Computed values

According to HSE06+D3, C₅Cl₃BrOS (P2₁/c) has a mean distance between the Cl site and its first-shell neighbors of 1.701 Å. According to HSE06+D3, C14Cl8S2 (P21/c) has a mean distance between the Cl site and its first-shell neighbors of 1.700 Å.